tetragonal CaF4Mg in I41md
functional: HSE06@PBE
calculated E_g: 8.8 eV

tetragonal CaN2 in I4/mmm, (100) surface plane, film thickness 5.3 Å
functional: LDA
calculated E_g: 0.0 eV

rhombohedral In2S3 in R-3c, (10-11) surface plane, film thickness 8.2 Å
functional: PBE0@PBE
calculated E_g: 2.9 eV
observed: bulk In2S3 (β, I41/amd): band gap = 2.0 eV (direct)

monoclinic HgMg5S4Se2 in Cm
functional: PBE
calculated E_g: 1.6 eV